First-principles data

When the (11-20) surface plane of Sc4Pt2AuAg (space group R-3m, No. 166) (t_film = 4.7 Å) is calculated with r²SCAN+SOC, the density of electronic states g(E) within roughly 0.2 eV on either side of the Fermi level is 0.885 states/eV per atom.
When Mg3IrCu (space group Cmcm, No. 63) is calculated with r2SCAN, the density of electronic states g(E) within roughly 0.2 eV on either side of the Fermi level is 0.386 states/eV per atom.
We ran PBEsol on the (100) surface plane of PdAu2Zn6 (space group C2/m, No. 12) (t_film = 4.2 Å) and found that its density of electronic states g(E) within roughly 0.2 eV on either side of the Fermi level is 0.412 states/eV per atom.
When a (10-11) film of Ti4Mo3 (about 11 Å thick ({433} on the underlying cubic axes), with Ta for the outermost Ti) is calculated with BEEF-vdW, the density of electronic states g(E) within roughly 0.2 eV on either side of the Fermi level is 1.528 states/eV per atom.
When the (010) surface plane of Nb2IrPdSi2 (space group Pmc21, No. 26) (t_film = 22.0 Å) is calculated with LDA, the density of electronic states g(E) within roughly 0.2 eV on either side of the Fermi level is 0.682 states/eV per atom.
When the (110) surface plane of TaWCr2 (space group Fm-3m, No. 225) (t_film = 8.6 Å) is calculated with PBEsol, the density of electronic states g(E) within roughly 0.2 eV on either side of the Fermi level is 0.976 states/eV per atom.
When the (100) surface plane of Pd4Ni5 (space group I4/mmm, No. 139) (t_film = 7.8 Å) is calculated with HSE06, the density of electronic states g(E) within roughly 0.2 eV on either side of the Fermi level is 0.196 states/eV per atom, the spin polarization around the Fermi energy is -4.04 % and the largest atomic spin magnetic moment is 1.271 μ_B.
We ran MS0 on the (010) surface plane of Hf2NiP (space group P21/m, No. 11) (t_film = 7.1 Å) and found that its density of electronic states g(E) within roughly 0.2 eV on either side of the Fermi level is 0.778 states/eV per atom.
We ran HSE06 on the (11-20) surface plane of V4AgGaC2 (space group P-6m2, No. 187) (t_film = 4.3 Å) and found that its density of electronic states g(E) within roughly 0.2 eV on either side of the Fermi level is 0.427 states/eV per atom.
When Zr3Cr2N5 (space group C2/m, No. 12) is calculated with PBEsol, the density of electronic states g(E) within roughly 0.2 eV on either side of the Fermi level is 0.304 states/eV per atom, the spin polarization around the Fermi energy is -39.45 %, the GH is 145.1 GPa, the Young's modulus (Voigt–Reuss–Hill average) is 366.0 GPa, the largest atomic spin magnetic moment is 1.892 μ_B and the Poisson's ratio from the Hill-averaged bulk and shear moduli is 0.261.
We ran SG4 on the (101) surface of Y3CBi (space group P4/mbm) (7.9 Å film) and found that its density of electronic states g(E) within roughly 0.2 eV on either side of the Fermi level is 0.779 states/eV per atom.
When the (100) surface plane of La3Pd (space group Pnma, No. 62) (t_film = 10.8 Å) is calculated with PBEsol, the density of electronic states g(E) within roughly 0.2 eV on either side of the Fermi level is 1.412 states/eV per atom.
We ran r2SCAN on a (11-20) film of IrB (about 14 Å thick) and found that its density of electronic states g(E) within roughly 0.2 eV on either side of the Fermi level is 0.413 states/eV per atom.
We ran HISS on the (10-10) surface plane of YNb2B6 (space group P6/mmm, No. 191) (t_film = 18.8 Å) and found that its density of electronic states g(E) within roughly 0.2 eV on either side of the Fermi level is 0.170 states/eV per atom.
When the (001) surface of Sc2NO (space group C2/c) (6.7 Å film) is calculated with HISS, the density of electronic states g(E) within roughly 0.2 eV on either side of the Fermi level is 0.275 states/eV per atom.
We ran PBEsol on the (010) surface plane of HfTiSi (space group Pnma, No. 62) (t_film = 3.6 Å) and found that its density of electronic states g(E) within roughly 0.2 eV on either side of the Fermi level is 1.757 states/eV per atom.